Calculated properties

r²SCAN predicts that a neutral cobalt-site vacancy in radium cobalt fluoride RaCo2F6 in P-31m (supercell size: 27 atoms) has a total spin magnetic moment of the cell of 17 Bohr magnetons and a maximum site-projected spin moment of 2.991 Bohr magnetons.
GGA-PBEsol gives Ba substituting for Sr in SrAg2Si2 in I4/mmm (1 in 5) a substitution energy E_sub of 0.25 eV.